At the HSE06@PBE level, a sheet of MoO3 (+0.5% biaxial strain in its plane) shows a conduction band minimum below the vacuum level of 6.3 eV.
According to rSCAN, a 2D sheet of ordered GeS$_{1.5}$Se$_{0.5}$ (remark: doubtful) has a conduction band minimum below the vacuum level of 5.7 eV.
At the PBE level, a sheet of LiBiCl4 shows a conduction band minimum below the vacuum level of 4.3 eV.
According to PBEsol, a sheet of WMoO6 (remark: doubtful) has a conduction band minimum below the vacuum level of 7.5 eV.